At the one-shot HSE06 on r²SCAN+rVV10 orbitals and geometries level, a slab model of the orthorhombic Pca21 Hf0.5Zr0.5O2 (010) surface (free-standing, 7 cation layers) (polar axis: c, ordering: alternate Hf and Zr planes, adsorbates: none) (remark: not checked against measurements) shows a surface formation energy (mean of both faces) of 1.90 J/m², an energy with respect to the bulk monoclinic (P21/c) phase of 515.3 meV per cation and an E_rel of the parent crystal (reference: bulk monoclinic P21/c) of 66.1 meV per cation.

At the RPBE//rev-vdW-DF2 level, Ti(NH3)Br* → Ti(NH3)* + Br* on N/Ti-terminated TiN(100) (remark: this method puts whole depositions too far uphill) shows a reaction energy relative to isolated adsorbed species, without coadsorbate interactions of 1.06 eV.

According to RPBE ΔSCF on r²SCAN+rVV10 geometries, a C atom (in C10H9Ru; bonded to H, 2 C and Ru; one of 7 alike) of the adsorbed product of the step RuCp2 → C10H9Ru* + H* (RuCp2 dissociates at a C-H bond of a ring) on clean Ru(0001) surface (0.99 nm⁻² coverage) (remark: its lab check passed, but had no case like this; the product may have lower forms; the hole is probably overscreened in this small cell; a charge-transfer final state, so the main line may lie higher) has a C 1s binding energy (referenced to the Fermi level, calibrated to one measured line) of 284.89 eV.

At the PBEsol ΔSCF on r²SCAN+rVV10 geometries level, an O atom (in OH; bonded to H, and to Ta of the surface) of reacted H2O (split into OH (on Ta) and H (on N)) on bare, distorted (100) surface of cubic TaN (0.65 nm⁻² coverage) (remark: its lab check passed, but had no case like this; the thin slab distorts; the surface is metastable, as it has a lower form; the slab is probably too thin, so it may be 0.4 eV off; other products may be lower) shows an O 1s binding energy (referenced to the Fermi level, calibrated to one measured line) of 531.50 eV.

According to r²SCAN+rVV10, Ruddlesden-Popper Sr2TiO4 with 2 K for Sr and 2 Ta for Ti in 4 formula units (lowest arrangement found, stress-free, space group P4mm) (remark: not checked against measurements) has a mean bond distance around Sr of 2.689 Å, a shortest Sr–ligand distance of 2.383 Å, an effective coordination number of Sr of 8.6, a max. Sr displacement from ideal site of 0.13 Å, a mean bond distance around K of 2.763 Å and a shortest K–ligand distance of 2.510 Å.

At the HSE06 on r²SCAN geometries level, Si3Ge (P-4m2) with Te on 12.5% of the Ge sites (1.5×10²¹ cm⁻³) (ordered alloy, periodic array of neutral dopants, at the undoped r2SCAN lattice, no spin-orbit coupling) (remark: not checked against measurements) shows a Fermi energy measured from the bottom of the conduction band for rigid filling of the undoped host bands with as many electrons of 0.723 eV and a D(EF) for rigid bands of the pure host at matched electron density of 9.5e+21 per eV per cm³.

At the r2SCAN meta-GGA level, a Ga atom (neighbours O at 1.86, 1.92, 1.94, 1.98 and 2.04 Å; nearest metal In at 3.07 Å; 2.44 Å from the defect) at interstitial H (charge +1; as a hydroxyl; nearest metals Ga at 2.4 Å, In at 2.5 Å, Ga at 2.5 Å, In at 2.5 Å and In at 2.6 Å) in amorphous In-Ga oxide (In:Ga = 3:1) (remark: not checked against measurements; a learned potential made the glass; the structure isn't a minimum in HSE06; without the cell's charged background, about 0.2 eV higher per unit of positive charge; with the core hole its sign may differ) shows an initial-state ΔBE(Ga 1s) vs. the Ga mean in the defect-free film of 0.42 eV and an initial-state contribution to the Ga 1s binding energy shift, referenced to the same atom with no defect present of 0.45 eV.

At the r²SCAN+rVV10 level, MoO2Cl2 adsorbed on a full inhibitor layer of butylphosphonic acid (bound by BuPO3H2 → PC4H10O3* + ½ H2; 5.9 per nm²) on bare Mo(110) (1.54 nm² cell) (remark: not checked against measurements; the adsorbed precursor is ionized, so this holds only at about one per cell) shows a molecular ΔE_ads (negative for binding) of -0.76 eV.